DFT results

| Formula | Symmetry | Case | Functional | Remark | Formation energy from the elements [eV/atom] |
|---|---|---|---|---|---|
| Cd$_{4}$LaY | #216 | - | DFT-HSE06 | - | -0.4 |
| HfMoTi$_{2}$N$_{4}$ | #47 | - | r2SCAN+D3(BJ)-ATM | doubtful: it includes the strain energy of another functional's geometry | -1.5 |
| MgTiIrTl | #216 | - | DFT-PBEsol | - | -0.2 |
| Hg$_{3}$MgS$_{2}$Se$_{2}$ | #35 | - | DFT (LDA) | - | -0.5 |
| SrLa$_{2}$S$_{2}$H$_{4}$ | #139 | - | SevenNet-0 (machine-learned potential) | - | -1.3 |
| Cd$_{2}$GeSiP$_{4}$ | #82 | - | DFT-r2SCAN | - | -0.2 |
| Mg$_{2}$AuAg | #225 | input cell with Fm-3m symmetry | PET-OMAD-S (machine-learned potential) | - | -0.4 |
| Hg$_{2}$GeSiAs$_{4}$ | #82 | - | rev-vdW-DF2 | - | 0.1 |
| AgLiHgSiS$_{4}$ | #82 | - | DFT-r2SCAN | - | -0.7 |
| SrMgO$_{2}$ | #166 | - | RPA@r2SCAN | - | -2.8 |
| KBaSb | P4/nmm | - | PET-OMat-S (machine-learned potential) | - | -0.7 |
| K$_{2}$ThPbSeS$_{3}$ | #6 | - | LAK | doubtful: it includes the strain energy of another functional's geometry | -1.7 |